Calculated properties

tetragonal AlNiCo₂ [P4/mmm], substitutional Sn impurity at the Al site, 1 out of 8 | BEEF-vdW | density of states N(E) averaged over approximately E_F ± 0.4 eV: 1.126 states/eV per atom | degree of spin polarisation around E_F: -66.52 % | net μ_spin per cell: 22.13 μB | max. atomic spin moment m_s: 1.359 μB
orthorhombic Ta₃Sc₃Cd₂Mg [Fmm2] | GGA-PBEsol (remark: doubtful: the average over energy may be far from the value at the Fermi level itself, and can even change the other way) | density of states N(E) averaged over approximately E_F ± 0.4 eV: 0.680 states/eV per atom